{"compound": "elementary step Mo(C6H6)2* → Mo(C6H6)* + C6H6* on Mo(321) at an O precoverage of 10.8 nm⁻²", "system": "simulation cell of 1.67 nm² in the surface plane", "method": "harmonic transition-state theory on rev-vdW-DF2", "remark": "this method missed its lab check on clean surfaces' barriers; the barrier may be far too high, as the top wasn't joined to the reactant; no saddle, as the path falls straight to the products; may be too fast, as any rise to the separated fragments isn't counted", "log10 of the reaction probability per collision from the gas (300 °C, if the layer doesn't block it)": -11.6}
{"compound": "Si(110):H (1 H per top Si)", "system": "etch step (*Si)(*SiH)2Si• + COF2(g) → (*Si)(*SiH)2SiF + COF(g) (the dangling bond taking F from COF2), periodic slab with a lateral area of 1.25 nm²", "method": "transition-state theory on HSE06-D3(BJ)//r2SCAN+rVV10", "remark": "this method missed its lab check on barriers; semilocal DFT tends to lower or remove radicals' barriers", "log10 of the rate of crossing the barrier in s⁻¹ (from the gas at 1 Torr, per free site, 25 °C)": -18.0, "log10 of the rate of crossing the barrier in s⁻¹ (from the gas at 1 Torr, per free site, 250 °C)": -9.1, "log10 of the rate of crossing the barrier in s⁻¹ (from the gas at 1 Torr, per free site, 600 °C)": -4.1, "log10 of the rate constant of crossing the barrier in s⁻¹ (from the adsorbed state, 25 °C)": -10.2, "log10 of the rate constant of crossing the barrier in s⁻¹ (from the adsorbed state, 250 °C)": -0.4}